DFT results

surface step MoF* + H* → Mo* + HF* on the Mo(110) surface by harmonic transition-state theory on r2SCAN+rVV10//rev-vdW-DF2 (remark: the same calculation in rev-vdW-DF2 missed its lab check on barriers; the saddle is only one stage's, and another may be higher; DFT didn't follow the whole path) → log10 of the forward rate constant in s⁻¹ (200 °C, per site at unit coverages) -8.8, log10 of the forward rate constant in s⁻¹ (300 °C, per site at unit coverages) -4.8, log10 of the forward rate constant in s⁻¹ (400 °C, per site at unit coverages) -2.0, log10 of the backward rate constant in s⁻¹ (300 °C, per site at unit coverages) 12.1
the reaction CH3CNHC* → CH3CNC* + H* on Ru(10-15) by harmonic transition-state theory on rev-vdW-DF2 (remark: this method missed its lab check on barriers) → log10 of the forward rate constant in s⁻¹ (200 °C) 1.5, log10 of the forward rate constant in s⁻¹ (300 °C) 3.5, log10 of the forward rate constant in s⁻¹ (400 °C) 4.9, log10 of the backward rate constant in s⁻¹ (300 °C, per site at unit coverages) 1.4